HSE06 (partly with r2SCAN force constants) + T-matrix and Boltzmann transport gives Sb incorporated on the Zn sublattice in ZnInGaO₄ (IGZO) [No. 160] (modeled as ordered, q = +3 defects at 1E20/cm³, no phonon scattering by electrons or holes) (remark: the same calculation in r2SCAN missed its lab check on dopants that give free carriers; the defect's scattering is probably a little low; the real, disordered material conducts heat much less well) a mean phonon-defect scattering rate from the force-constant change alone (0.5 THz) of 0.055 ns⁻¹ and a mean phonon-defect scattering rate from the force-constant change alone (1 THz) of 1.2 ns⁻¹.